Computed values

r2SCAN+rVV10 gives Na2SnSe3 (P21/c) a hydrostatic pressure coefficient of the energy gap of 19.2 meV/GPa, a calculated band-gap deformation potential dE_g/d ln V of -0.34 eV, a calculated slope of the minimum direct gap vs. ln(V/V<sub>0</sub>) of -0.34 eV and a bulk modulus (K) of 17.8 GPa.